Calculated properties

Calculations on the surface reaction MoOCl4(ads) + B(ads) → MoOCl3(ads) + BCl(ads) on Mo(321) bearing 16.2 preadsorbed B per nm² (simulation cell of 1.11 nm² in the surface plane) with optB88-vdW//rev-vdW-DF2 (remark: the same calculation in rev-vdW-DF2 missed its lab check on clean surfaces' barriers; it may split as it lands; the surface itself rearranges; the search may have missed a lower arrangement of the layer) yield an activation energy E_a (reference: reactants adsorbed separately) of 1.39 eV.
Calculations on the reaction Ir(cod)(Cp)* + O* → Ir(cod)* + cyclo[CH(O)CHCHCHCH]* on Ir(211) (cod: 1,5-cyclooctadiene) with RPBE//rev-vdW-DF2 (remark: an adsorbate's ring lies on the surface, and has nearly left its metal; the saddle is only one stage's, and another may be higher; the barrier may be far too high, as the path may not begin at the reactant's lowest pose; DFT didn't follow the whole path) yield an activation energy E_a (reference: reactants adsorbed separately) of 2.84 eV.
With rev-vdW-DF2, we obtain for the reaction Rh(acac)(cod)* + O* → Rh(cyclo[CH2CH2CHCHCH2CHCHCH])(acac)* + OH* on Rh(111) precovered with 7.6 O per nm² (1.57 nm² cell, acac: acetylacetonate, cod: 1,5-cyclooctadiene) (remark: this method missed its lab check on clean surfaces' barriers; the layer rearranges into a higher form than its reference, and a lower one may exist; the layer has a lower arrangement that the search missed; the search may have missed a lower arrangement of the layer) an activation energy E_a (reference: reactants adsorbed separately) of 1.82 eV.
With RPBE//rev-vdW-DF2, we obtain for the surface step AlI3* + CuCl* → AlClI3* + Cu* on the Al/Cu-terminated (001) surface of η2-CuAl, indexed with b < c < a (remark: the barrier may be too low, as DFT didn't follow the whole path; the top lies below the separated reactants or products) an activation energy E_a (reference: reactants adsorbed separately) of 0.43 eV.
Calculations on the surface reaction MoCl5* + SiI3* → MoCl4* + SiClI3* on an Si-terminated (10-11) slab of hexagonal MoSi2 with r2SCAN+rVV10//rev-vdW-DF2 (remark: the same calculation in rev-vdW-DF2 missed its lab check; the surface itself rearranges; an adsorbate has partly split; the path may rise further; a much lower path may exist; only an estimate, as no saddle converged) yield an activation energy E_a (reference: reactants adsorbed separately) of 2.06 eV.
With r2SCAN+rVV10//rev-vdW-DF2, we obtain for the reaction NH3* + Cl* → NH2* + HCl* on Al-terminated NiAl(100) (remark: the same calculation in rev-vdW-DF2 missed its lab check; a lower minimum lies just before the saddle; a reactant or product has no intact minimum) an activation energy E_a (reference: reactants adsorbed separately) of 1.85 eV.
With optB88-vdW//rev-vdW-DF2, we obtain for Si2H6* + F* → SiH3SiH2* + HF* at the Si-terminated (10-12) facet of TaSi2 with 15.7 F per nm² already preadsorbed (simulation cell of 1.53 nm² in the surface plane) (remark: the same calculation in rev-vdW-DF2 missed its lab check on clean surfaces' barriers; the surface itself rearranges; the layer rearranges into a lower form than its reference; it may split as it lands; the layer rearranges into a higher form than its reference, and a lower one may exist; the layer has a lower arrangement that the search missed; the search may have missed a lower arrangement of the layer; may include a further rebuilding of the surface) an activation energy E_a (reference: reactants adsorbed separately) of 3.13 eV.
With r2SCAN+rVV10//rev-vdW-DF2, we obtain for the reaction Ti(CH3)Cl3* + SiCl3* → Ti(CH3)Cl2* + SiCl4* on Si/Ti-terminated Ti5Si3(0001) (remark: the same calculation in rev-vdW-DF2 missed its lab check; run without spin, with rev-vdW-DF2's change with spin added; the program warned about an electronic state; the path may rise further; only an estimate, as no saddle converged) an activation energy E_a (reference: reactants adsorbed separately) of 4.14 eV.
Calculations on the reaction Hf(NH)I* + H* → Hf(NH)* + HI* on Hf/N-terminated HfN(100) with optB88-vdW//rev-vdW-DF2 (remark: the same calculation in rev-vdW-DF2 missed its lab check; freeing the products takes more than this barrier; probably too high; only an estimate, as no saddle converged; a reactant or product has no intact minimum) yield an activation energy E_a (reference: reactants adsorbed separately) of 3.35 eV.
Calculations on the reaction Ru(EtCp)(dmpd)* + H* → Ru(dmpd)* + EtCpH* on Ru(10-11) (EtCpH: 1-ethylcyclopentadiene, dmpd: 2,4-dimethylpentadienyl) with RPBE//rev-vdW-DF2 (remark: the path may rise further; only an estimate, as no saddle converged) yield an activation energy E_a (reference: reactants adsorbed separately) of 1.74 eV.
Calculations on the surface reaction CH2C(O)CHCHCHC(ads) + O(ads) → CH2C(O)CCHCHC(ads) + OH(ads) on Pt(111) with optB88-vdW//rev-vdW-DF2 (remark: the same calculation in rev-vdW-DF2 missed its lab check) yield an activation energy E_a (reference: reactants adsorbed separately) of 1.13 eV.
Calculations on the reaction NiCp2* + H* → Ni(Cp)* + CpH* on Ni/Si-terminated NiSi(111) precovered with 2.6 H per nm² (simulation cell of 1.54 nm² in the surface plane) with RPBE//rev-vdW-DF2 (remark: the layer rearranges into a higher form than its reference, and a lower one may exist; the path may rise further; the barrier may be too low, as DFT didn't follow the whole path; only an estimate, as no saddle converged) yield an activation energy E_a (reference: reactants adsorbed separately) of 0.95 eV.
With optB88-vdW//rev-vdW-DF2, we obtain for WCl6_ads + BH2_ads → WCl5_ads + BH2Cl_ads over W(110) (remark: the same calculation in rev-vdW-DF2 missed its lab check; only an estimate, as no saddle converged; further bonds break past the saddle) an activation energy E_a (reference: reactants adsorbed separately) of 0.00 eV.
Calculations on Si* + MoCl4* → SiCl* + MoCl3* on Si-terminated Mo5Si3(110) with RPBE//rev-vdW-DF2 (remark: a bond is so stretched that an adsorbate may be little more than its pieces; the barrier may be far too high, as the path may not begin at the reactant's lowest pose; the path may not begin at the reactant's pose) yield an activation energy E_a (reference: reactants adsorbed separately) of 0.74 eV.
With optB88-vdW//rev-vdW-DF2, we obtain for the surface reaction Al(CH3)2BrCl* + ZrBr3* → Zr(CH3)Br3* + Al(CH3)BrCl* on an Al-terminated (110) slab of D0_23 ZrAl3 (remark: the same calculation in rev-vdW-DF2 missed its lab check; further bonds break past the saddle) an activation energy E_a (reference: reactants adsorbed separately) of 1.44 eV.
Calculations on the conversion of adsorbed RuHF4 and adsorbed hydrogen into adsorbed RuF4 and adsorbed H2 on Al/Ru-terminated RuAl(110) with rev-vdW-DF2 (remark: this method missed its lab check; only an estimate, as no saddle converged) yield an activation energy E_a (reference: reactants adsorbed separately) of 1.31 eV.
Calculations on the reaction Sc(Me-amd)3* + H* → Sc(Me-amd)2* + HMe-amd* on Al/Sc-terminated Al3Sc(111) precovered with 6.9 H per nm² (2.03 nm² cell, HMe-amd: N,N'-dimethylacetamidine, Me-amd: N,N'-dimethylacetamidinate) with RPBE//rev-vdW-DF2 (remark: the search may have missed a lower arrangement of the layer; the barrier may be too low, as DFT didn't follow the whole path; a lower path may have been missed; only an estimate, as no saddle converged) yield an activation energy E_a (reference: reactants adsorbed separately) of 0.99 eV.
With optB88-vdW//rev-vdW-DF2, we obtain for SiCl(a) + H(a) → HCl(a) + Si(a) on Co(0001) (remark: the same calculation in rev-vdW-DF2 missed its lab check; the path's real top is probably higher; only an estimate, as no saddle converged) an activation energy E_a (reference: reactants adsorbed separately) of 1.87 eV.
With RPBE//rev-vdW-DF2, we obtain for the reaction NiCp2* + H* → Ni(Cp)* + CpH* on Ni(111) (remark: the path may rise further; only an estimate, as no saddle converged) an activation energy E_a (reference: reactants adsorbed separately) of 0.90 eV.
With rev-vdW-DF2, we obtain for the reaction Si3H8* + Cl* → SiH3SiH2SiH2* + HCl* on Si-terminated MnP-type RhSi(011) (axes b < a < c) precovered with 7.6 Cl per nm² (simulation cell of 1.58 nm² in the surface plane) (remark: this method missed its lab check on clean surfaces' barriers; an adsorbed state may be short-lived; the layer rearranges into a higher form than its reference, and a lower one may exist) an activation energy E_a (reference: reactants adsorbed separately) of 1.00 eV.
Calculations on the reaction ZrCpCl3* + H* → ZrCl3* + CpH* on Si-terminated ZrSi2(021) (axes c < a < b) with r2SCAN+rVV10//rev-vdW-DF2 (remark: the same calculation in rev-vdW-DF2 missed its lab check; the saddle is only one stage's, and another may be higher; DFT didn't follow the whole path) yield an activation energy E_a (reference: reactants adsorbed separately) of 2.32 eV.
Calculations on MoBr4* + H* → MoBr3* + HBr* at the Si-terminated (110) facet of Mo3Si with 14.8 H per nm² already preadsorbed (simulation cell of 1.35 nm² in the surface plane) with optB88-vdW//rev-vdW-DF2 (remark: the same calculation in rev-vdW-DF2 missed its lab check on clean surfaces' barriers; the layer rearranges into a higher form than its reference, and a lower one may exist; an adsorbed state may be short-lived; the barrier may be too high, as the path starts above the reactants' lowest state) yield an activation energy E_a (reference: reactants adsorbed separately) of 2.15 eV.
With rev-vdW-DF2, we obtain for the reaction SiH4* + F* → SiH3* + HF* on Si-terminated PtSi(011) (axes b < a < c) precovered with 5.1 F per nm² (simulation cell of 1.58 nm² in the surface plane) (remark: this method missed its lab check on clean surfaces' barriers; it may split as it lands; the surface itself rearranges; the barrier may be too high, as the path starts above the reactants' lowest state) an activation energy E_a (reference: reactants adsorbed separately) of 1.92 eV.
With r2SCAN+rVV10//rev-vdW-DF2, we obtain for the reaction CoCl2* + SiI3* → CoCl* + SiClI3* on Co/Si-terminated CoSi2(110) (remark: the same calculation in rev-vdW-DF2 missed its lab check; close to its periodic image, so may depend on the cell's size; only an estimate, as no saddle converged) an activation energy E_a (reference: reactants adsorbed separately) of 0.68 eV.